DFT results

crystal & case & method & remark & result \\
\hline
In-Ga-O in the amorphous phase (In:Ga at. ratio 3:1) & nearest metal to an H on metal at interstitial H (charge -1) & HSE06 ΔSCF on r²SCAN geometries & not checked against measurements; a learned potential made the glass; without the cell's charged background, about 0.2 eV higher per unit of positive charge; some sites aren't minima in HSE06; some sites include a lasting rearrangement of the glass; most sites probably have a lower form & core-level In 3d binding-energy shift (relative to its element's mean in the defect-free film, mean over 13 sites where that is In) -0.30 eV; core-level In 3d binding-energy shift (relative to its element's mean in the defect-free film, lowest of 13 sites where that is In) -0.61 eV; core-level In 3d binding-energy shift (relative to its element's mean in the defect-free film, highest of 13 sites where that is In) 0.12 eV; core-level In 3d binding-energy shift (relative to its element's mean in the defect-free film, mean over the 4 sites where it's bonded to 4 O and 1 H) -0.04 eV; core-level In 3d binding-energy shift (relative to its element's mean in the defect-free film, mean over the 8 sites where it's bonded to 5 O and 1 H) -0.43 eV \\
In-Zn-O in the amorphous phase (In:Zn at. ratio 1:2) & In atom (with a share of the trapped electrons; neighbours O at 2.10, 2.30 and 2.33 Å; nearest metal Zn at 2.58 Å; 3.13 Å from the defect) at interstitial H (charge -1; as a hydroxyl; nearest metals Zn at 2.3 Å, Zn at 2.4 Å, Zn at 2.5 Å, In at 2.8 Å and Zn at 3.0 Å) & HSE06 ΔSCF on r²SCAN geometries & not checked against measurements; a learned potential made the glass; metals trap two of the electrons, and in HSE06 such forms are almost never as stable as charge +1; without the cell's charged background, about 0.2 eV higher per unit of positive charge & core-level In 3d binding-energy shift (relative to its element's mean in the defect-free film) -0.02 eV \\
a-InGaZnO$_{4}$ & In atom (with a share of the trapped electrons; neighbours O at 2.10, 2.12, 2.18 and 2.34 Å; nearest metal In at 2.93 Å; 1.58 Å from the defect) at an O vacancy holding one H (charge -1; as H on metal; the missing O was bonded to 2 In, 1 Ga and 1 Zn; nearest metals In at 1.6 Å, In at 2.0 Å, Zn at 2.2 Å, Ga at 3.3 Å and Ga at 3.4 Å) & LAK ΔSCF on r²SCAN geometries & not checked against measurements; a learned potential made the glass; metals trap two of the electrons, and in HSE06 such forms are almost never as stable as charge +1; without the cell's charged background, about 0.2 eV higher per unit of positive charge & core-level In 3d binding-energy shift (relative to its element's mean in the defect-free film) -0.49 eV \\
amorphous multicomponent oxide with In, Ga and Zn cations in a mole ratio of 10:1:1 & In atom (with a share of the trapped electrons; neighbours O at 2.11, 2.23, 2.25 and 2.27 Å; nearest metal In at 2.83 Å; 3.62 Å from the defect) at interstitial H (charge -1; as a hydroxyl; nearest metals Ga at 2.4 Å, In at 2.8 Å, In at 3.0 Å, In at 3.1 Å and In at 3.1 Å) & LAK ΔSCF on r²SCAN geometries & not checked against measurements; a learned potential made the glass; metals trap two of the electrons, and in HSE06 such forms are almost never as stable as charge +1; includes a lasting rearrangement of the glass; without the cell's charged background, about 0.2 eV higher per unit of positive charge & core-level In 3d binding-energy shift (relative to its element's mean in the defect-free film) -0.16 eV \\
amorphous multicomponent oxide with In, Ga and Zn cations in a mole ratio of 3:1:1 & In atom (neighbours O at 2.02, 2.03, 2.09 and 2.16 Å; nearest metal In at 3.23 Å; 2.1 Å from the defect) at an O vacancy (charge +2; the missing O was bonded to 3 In; nearest metals In at 2.1 Å, In at 2.2 Å, In at 2.3 Å, In at 3.2 Å and In at 3.3 Å) & r²SCAN ΔSCF & not checked against measurements; a learned potential made the glass; without the cell's charged background, about 0.2 eV higher per unit of positive charge & core-level In 3d binding-energy shift (relative to its element's mean in the defect-free film) 0.42 eV \\
a-SiO$_{2}$/a-InGaZnO$_{4}$ stack & In atom (bonded to 5 O at 2.09 to 2.20 Å; 0.9 Å into the amorphous InGaZnO4 from the interface) in a stack & HSE06 ΔSCF & atoms' shifts narrowly missed their lab check; one small model of the interface & core-level In 3d binding-energy shift (relative to the mean line inside the amorphous InGaZnO4) 0.98 eV \\
amorphous In-Zn oxide (In:Zn = 1:1) & In atom (with a share of the trapped electrons; neighbours O at 2.06, 2.20, 2.43 and 2.46 Å; nearest metal Zn at 2.79 Å; 1.67 Å from the defect) at an O vacancy (charge 0; the missing O was bonded to 1 In and 3 Zn; nearest metals In at 1.7 Å, Zn at 1.7 Å, Zn at 1.7 Å, Zn at 2.6 Å and Zn at 3.3 Å) & LAK ΔSCF on r²SCAN geometries & not checked against measurements; a learned potential made the glass & core-level In 3d binding-energy shift (relative to its element's mean in the defect-free film) -0.09 eV \\
amorphous multicomponent oxide with In, Ga and Zn cations in a mole ratio of 4:1:1 & metal with a share of the trapped electrons at interstitial H (charge -1; with two electrons trapped on metals) & LAK ΔSCF on r²SCAN geometries & not checked against measurements; a learned potential made the glass; without the cell's charged background, about 0.2 eV higher per unit of positive charge; some sites may ionize in a larger cell; some sites aren't minima in HSE06; most sites include a lasting rearrangement of the glass; most sites are probably less stable than at charge +1 & core-level In 3d binding-energy shift (relative to its element's mean in the defect-free film, mean over 23 sites where that is In) -0.36 eV; core-level In 3d binding-energy shift (relative to its element's mean in the defect-free film, lowest of 23 sites where that is In) -0.77 eV; core-level In 3d binding-energy shift (relative to its element's mean in the defect-free film, highest of 23 sites where that is In) 0.18 eV; core-level In 3d binding-energy shift (relative to its element's mean in the defect-free film, mean over the 4 sites where it's bonded to 3 O) -0.18 eV; core-level In 3d binding-energy shift (relative to its element's mean in the defect-free film, mean over the 15 sites where it's bonded to 4 O) -0.40 eV; core-level In 3d binding-energy shift (relative to its element's mean in the defect-free film, mean over the 4 sites where it's bonded to 5 O) -0.38 eV \\
amorphous In-Ga oxide (In:Ga = 1:1) & In atom (neighbours O at 2.08, 2.15, 2.19, 2.21, 2.24 and 2.39 Å; nearest metal In at 3.18 Å; 3.15 Å from the defect) at interstitial H (charge +1; as a hydroxyl; nearest metals Ga at 2.3 Å, Ga at 2.3 Å, Ga at 2.5 Å, Ga at 2.9 Å and In at 3.2 Å) & LAK ΔSCF on r²SCAN geometries & not checked against measurements; a learned potential made the glass; without the cell's charged background, about 0.2 eV higher per unit of positive charge & core-level In 3d binding-energy shift (relative to its element's mean in the defect-free film) 0.03 eV \\
amorphous multicomponent oxide with In, Ga and Zn cations in a mole ratio of 4:2:3 & In atom (with a share of the trapped electrons; neighbours O at 2.24, 2.24, 2.26 and 2.32 Å; nearest metal Zn at 2.72 Å; 2.08 Å from the defect) at an O vacancy (charge 0; the missing O was bonded to 3 In and 1 Zn; nearest metals Zn at 1.8 Å, In at 2.1 Å, In at 2.6 Å, In at 2.7 Å and Ga at 3.1 Å) & HSE06 ΔSCF on r²SCAN geometries & not checked against measurements; a learned potential made the glass & core-level In 3d binding-energy shift (relative to its element's mean in the defect-free film) -0.46 eV \\
amorphous In-Ga-Zn oxide (In:Ga:Zn = 2:1:1) & In atom (neighbours O at 2.10, 2.15, 2.19, 2.38 and 2.56 Å; H at 1.90 Å; nearest metal In at 3.02 Å; 1.9 Å from the defect) at interstitial H (charge -1; as H on metal; nearest metals In at 1.9 Å, In at 2.0 Å, Ga at 3.2 Å, Ga at 3.3 Å and In at 3.3 Å) & HSE06 ΔSCF on r²SCAN geometries & not checked against measurements; a learned potential made the glass; usually not the lowest form at this charge; without the cell's charged background, about 0.2 eV higher per unit of positive charge & core-level In 3d binding-energy shift (relative to its element's mean in the defect-free film) 0.28 eV \\
amorphous In-Ga oxide (In:Ga = 1:2) & In atom (neighbours O at 2.06, 2.06, 2.08 and 2.10 Å; nearest metal Ga at 3.09 Å; 3.54 Å from the defect) at an O vacancy (charge +2; the missing O was bonded to 4 In; nearest metals In at 2.0 Å, In at 2.2 Å, In at 2.5 Å, Ga at 3.2 Å and In at 3.5 Å) & HSE06 ΔSCF on r²SCAN geometries & not checked against measurements; a learned potential made the glass; includes a lasting rearrangement of the glass; without the cell's charged background, about 0.2 eV higher per unit of positive charge & core-level In 3d binding-energy shift (relative to its element's mean in the defect-free film) 0.51 eV \\
Si & $\mathrm{Si_{i}}$–$\mathrm{In_{Si}}$ center, charge +1, atom: In with 5 Si at 2.42 to 2.72 Å, part of the defect & HSE06 ΔSCF on r²SCAN geometries & such values missed their lab check, which had only other elements; one k-point can split like atoms by about 0.3 eV & core-level In 3d binding-energy shift (relative to In on Si's site at charge -1) 1.68 eV \\
a-Al$_{2}$O$_{3}$/a-In$_{3}$GaZn$_{2}$O$_{8}$ stack & In atom (bonded to 6 O at 2.07 to 2.46 Å; 6.8 Å into the amorphous In3GaZn2O8 from the interface) in a stack & r²SCAN ΔSCF on HSE06 geometries & atoms' shifts narrowly missed their lab check; one small model of the interface & core-level In 3d binding-energy shift (relative to the mean line inside the amorphous In3GaZn2O8) -0.01 eV \\
In-Zn-O in the amorphous phase (In:Zn at. ratio 1:5) & In atom (with a share of the trapped electrons; neighbours O at 2.13, 2.14, 2.17 and 2.20 Å; nearest metal Zn at 2.68 Å; 2.29 Å from the defect) at an O vacancy (charge 0; the missing O was bonded to 1 In and 4 Zn; nearest metals Zn at 1.7 Å, Zn at 1.7 Å, In at 2.3 Å, Zn at 2.3 Å and Zn at 2.4 Å) & LAK ΔSCF on r²SCAN geometries & not checked against measurements; a learned potential made the glass; it may ionize in a larger cell & core-level In 3d binding-energy shift (relative to its element's mean in the defect-free film) -0.32 eV \\
a-Al$_{2}$O$_{3}$/a-InGaZn$_{4}$O$_{7}$ stack & In atom (bonded to 4 O at 2.05 to 2.17 Å; 5.0 Å into the amorphous InGaZn4O7 from the interface) in a stack & r²SCAN ΔSCF on HSE06 geometries & atoms' shifts narrowly missed their lab check; one small model of the interface & core-level In 3d binding-energy shift (relative to the mean line inside the amorphous InGaZn4O7) 0.19 eV \\
amorphous multicomponent oxide with In, Ga and Zn cations in a mole ratio of 1:3:2 & In atom (with a share of the trapped electrons; neighbours O at 2.27, 2.31, 2.38 and 2.49 Å; nearest metal Ga at 2.88 Å; 3.28 Å from the defect) at an O vacancy holding one H (charge -1; as H on metal; the missing O was bonded to 3 Ga and 1 Zn; nearest metals Ga at 2.0 Å, Ga at 2.2 Å, Ga at 2.4 Å, Zn at 2.4 Å and Ga at 3.0 Å) & r²SCAN ΔSCF & not checked against measurements; a learned potential made the glass; it may ionize in a larger cell; metals trap two of the electrons, and in HSE06 such forms are almost never as stable as charge +1; includes a lasting rearrangement of the glass; without the cell's charged background, about 0.2 eV higher per unit of positive charge & core-level In 3d binding-energy shift (relative to its element's mean in the defect-free film) -0.77 eV \\
In-Zn-O in the amorphous phase (In:Zn at. ratio 1:3) & In atom (neighbours O at 2.11, 2.14, 2.15, 2.19 and 2.23 Å; nearest metal Zn at 3.05 Å; 1.65 Å from the defect) at an O vacancy (charge +2; the missing O was bonded to 2 In and 2 Zn; nearest metals In at 1.6 Å, Zn at 2.8 Å, In at 2.8 Å, Zn at 3.2 Å and Zn at 3.2 Å) & r²SCAN ΔSCF & not checked against measurements; a learned potential made the glass; includes a lasting rearrangement of the glass; without the cell's charged background, about 0.2 eV higher per unit of positive charge & core-level In 3d binding-energy shift (relative to its element's mean in the defect-free film) 0.57 eV \\
amorphous In-Ga-Zn oxide (In:Ga:Zn = 1:2:1) & In atom (neighbours O at 2.15, 2.15, 2.17, 2.18 and 2.18 Å; nearest metal Zn at 2.90 Å), defect-free, quenched sample 4 & r²SCAN ΔSCF & not checked against measurements; a learned potential made the glass & core-level In 3d binding-energy shift (relative to its element's mean in the defect-free film) 0.59 eV \\
amorphous multicomponent oxide with In, Ga and Zn cations in a mole ratio of 2:1:2 & In atom (neighbours O at 2.05, 2.19, 2.21, 2.31 and 2.49 Å; H at 1.84 Å; nearest metal In at 2.94 Å; 1.84 Å from the defect) at an O vacancy holding one H (charge -1; as H on metal; the missing O was bonded to 2 In and 2 Zn; nearest metals In at 2.2 Å, In at 2.2 Å, Zn at 2.5 Å, Zn at 2.9 Å and Zn at 3.0 Å) & HSE06 ΔSCF on r²SCAN geometries & not checked against measurements; a learned potential made the glass; it may ionize in a larger cell; metals trap two of the electrons, and in HSE06 such forms are almost never as stable as charge +1; includes a lasting rearrangement of the glass; without the cell's charged background, about 0.2 eV higher per unit of positive charge & core-level In 3d binding-energy shift (relative to its element's mean in the defect-free film) -0.28 eV \\
CuAu-I ordered GaInAs$_{2}$ & $\mathrm{H_{i}}$ defect, In and Ga in alternate (001) planes (the real alloy is mostly random), charge +1, atom: In with 4 As at 2.61 to 2.65 Å, 4.2 Å from the defect & HSE06 ΔSCF on r²SCAN geometries & such values missed their lab check, which had only other elements; one k-point can split like atoms by about 0.3 eV & core-level In 3d binding-energy shift (relative to the perfect crystal) 0.26 eV \\
amorphous HfO2 on amorphous InGa3Zn2O8 & In atom (bonded to 3 O at 2.08 to 2.16 Å and 1 N at 2.16 Å; bonded to the added N; 6.0 Å into the amorphous InGa3Zn2O8 from the interface) at an O vacancy with added N (charge -1; 6.2 Å into the amorphous InGa3Zn2O8 from the interface) in a stack & PBEsol ΔSCF on HSE06 geometries & atoms' shifts narrowly missed their lab check; one small model of the interface; includes a wider rearrangement of the stack & core-level In 3d binding-energy shift (relative to the same atom without the defect) -0.25 eV; initial-state part of the In 3d shift (relative to the same atom without the defect) -0.14 eV; final-state (screening) part of the In 3d shift (relative to the same atom without the defect) -0.11 eV \\
amorphous multicomponent oxide with In, Ga and Zn cations in a mole ratio of 2:2:1 & In atom (with a share of the trapped electrons; neighbours O at 2.15, 2.17, 2.20 and 2.34 Å; nearest metal In at 2.85 Å; 2.62 Å from the defect) at interstitial H (charge -1; as a hydroxyl; nearest metals Ga at 2.4 Å, In at 2.6 Å, In at 2.6 Å, In at 2.6 Å and In at 2.9 Å) & r²SCAN ΔSCF & not checked against measurements; a learned potential made the glass; it may ionize in a larger cell; metals trap two of the electrons, and in HSE06 such forms are almost never as stable as charge +1; without the cell's charged background, about 0.2 eV higher per unit of positive charge & core-level In 3d binding-energy shift (relative to its element's mean in the defect-free film) -0.55 eV \\
a-Al$_{2}$O$_{3}$/a-InGa$_{3}$Zn$_{2}$O$_{8}$ stack & In atom (bonded to 5 O at 2.04 to 2.30 Å; 2.8 Å from the defect's centre; 2.4 Å into the amorphous InGa3Zn2O8 from the interface) at an O vacancy with added 2 H (charge +2; 0.9 Å into the amorphous InGa3Zn2O8 from the interface) in a stack & r²SCAN ΔSCF on HSE06 geometries & atoms' shifts narrowly missed their lab check; one small model of the interface; includes a wider rearrangement of the stack & core-level In 3d binding-energy shift (relative to the same atom without the defect) 0.38 eV \\